DFT results

Ag$_{2}$CuAsS$_{4}$ in No. 82 was studied in vdW-DF2, where its calculated energy of the lowest unoccupied state relative to the highest occupied state equals 0.000 eV.
Si substituting for As in Ca2AlGeAs in P-1 (1 in 6) was studied in r2SCAN, where its calculated energy of the lowest unoccupied state relative to the highest occupied state equals 0.000 eV.
Within r2SCAN, neutral antisite Si on the Ge sublattice (next to 4 Si) in Sn$_{3}$Ge$_{2}$Si$_{3}$ in No. 156 (32-atom supercell) is found to have a calculated energy of the lowest unoccupied state relative to the highest occupied state of 0.000 eV.
A Se atom occupying an As lattice site (next to 3 Al and 1 Ga) in GaAl$_{5}$As$_{3}$Sb$_{3}$ in No. 156 (1 in every 12 substituted) was studied in r2SCAN, where its calculated energy of the lowest unoccupied state relative to the highest occupied state equals 0.000 eV.
Neutral antisite In on the Sb sublattice (site 1 of 2) in In$_{2}$PSb in No. 1 (32-atom supercell) was studied in optPBE-vdW (remark: doubtful: the k-points may have missed a band edge, or a crossing of bands), where its calculated energy of the lowest unoccupied state relative to the highest occupied state equals 0.046 eV.
Within r²SCAN+rVV10, a Hf atom occupying a Sn lattice site in ZrSnS$_{2}$Se$_{2}$ in No. 164 (1 in every 4 substituted) is found to have a calculated energy of the lowest unoccupied state relative to the highest occupied state of 0.015 eV.
An Ir atom occupying a Ti lattice site in α2-Ti$_{3}$Al (1 in every 18 substituted) was studied in HSE06, where its calculated energy of the lowest unoccupied state relative to the highest occupied state equals 0.000 eV.
Within mBEEF, Sn substituting for Sb in BaSrAg2Sb2 in P-3m1 (1 in 8) is found to have a calculated energy of the lowest unoccupied state relative to the highest occupied state of 0.000 eV.
Ag2ZnGeTe4 in I-4 was studied in HSE06, where its calculated energy of the lowest unoccupied state relative to the highest occupied state equals 0.868 eV.
Within PBEsol, Ge substituting for Se in Cu2ZnSnSe4 in I-42m (1 in 16) is found to have a calculated energy of the lowest unoccupied state relative to the highest occupied state of 0.000 eV.
Within HSE06, a P atom occupying an O lattice site (site 2 of 2) in K$_{3}$YB$_{2}$O$_{6}$ in No. 58 (1 in every 24 substituted) is found to have a calculated energy of the lowest unoccupied state relative to the highest occupied state of 2.267 eV, a total spin moment per cell of 1 μ_B and a largest local spin magnetic moment μ$_{spin}$ of 0.293 μ_B.
Within PBEsol, a neutral P vacancy (site 2 of 2) in RhAsP in No. 1 (36-atom supercell) is found to have a calculated energy of the lowest unoccupied state relative to the highest occupied state of 0.000 eV.
A Sb atom occupying a S lattice site (site 2 of 6) in ZrSnPtS$_{6}$ in No. 156 (1 in every 24 substituted) was studied in DD-RSH-CAM (remark: doubtful: the step to a band edge, which was taken from another method's bands, may not hold here), where its calculated energy of the lowest unoccupied state relative to the highest occupied state equals 0.000 eV.
A neutral Pt vacancy in Pt$_{2}$SSe in No. 115 (32-atom supercell) was studied in PBEsol, where its calculated energy of the lowest unoccupied state relative to the highest occupied state equals 0.017 eV.
A N atom occupying an O lattice site in SrZnO$_{2}$ in No. 152 (1 in every 18 substituted) was studied in HSE06, where its calculated energy of the lowest unoccupied state relative to the highest occupied state equals 2.255 eV, its total spin moment per cell equals 1 μ_B and its largest local spin magnetic moment μ$_{spin}$ equals 0.676 μ_B.
A neutral W vacancy in YWN$_{3}$ in No. 63 (30-atom supercell) was studied in HSE06, where its calculated energy of the lowest unoccupied state relative to the highest occupied state equals 0.656 eV, its total spin moment per cell equals 6 μ_B and its largest local spin magnetic moment μ$_{spin}$ equals 1.153 μ_B.
Within DSH, a Pd atom occupying a Si lattice site in sinoite (Si$_{2}$N$_{2}$O) (1 in every 24 substituted) is found to have a calculated energy of the lowest unoccupied state relative to the highest occupied state of 3.413 eV.
Within LDA, a Sb atom occupying a Te lattice site (site 3 of 4) in Cd$_{3}$SeTe$_{2}$ in No. 8 (1 in every 12 substituted) is found to have a calculated energy of the lowest unoccupied state relative to the highest occupied state of 0.000 eV.
Within mBEEF, a neutral Se vacancy (next to 4 Pb and 2 Sn) in Pb$_{3}$SnSe$_{3}$Te in No. 38 (32-atom supercell) is found to have a calculated energy of the lowest unoccupied state relative to the highest occupied state of 0.000 eV.
Within HSE06, a W atom occupying a Hg lattice site in stannite Cu$_{2}$HgSiTe$_{4}$ in No. 121 (1 in every 4 substituted) (remark: doubtful: the moment doesn't fit the electron count, so bands are partly filled on this k-mesh) is found to have a calculated energy of the lowest unoccupied state relative to the highest occupied state of 0.000 eV, a total spin moment per cell of 2.25 μ_B and a largest local spin magnetic moment μ$_{spin}$ of 1.634 μ_B.
A N atom occupying a Se lattice site (site 5 of 5) in ZrSSe in No. 156 (1 in every 15 substituted) was studied in rVV10, where its calculated energy of the lowest unoccupied state relative to the highest occupied state equals 0.000 eV.
Within LDA, a substitutional Mo dopant (site 3 of 3) in open-framework Si (Si24) (1 in every 36 substituted) is found to have a calculated energy of the lowest unoccupied state relative to the highest occupied state of 0.160 eV.
Cd substituting for In in InGa3Sb4 in P3m1 (1 in 4) was studied in PBEsol, where its calculated energy of the lowest unoccupied state relative to the highest occupied state equals 0.000 eV.
Ag$_{6}$TeO$_{6}$ in No. 148 was studied in PBEsol, where its calculated energy of the lowest unoccupied state relative to the highest occupied state equals 0.130 eV.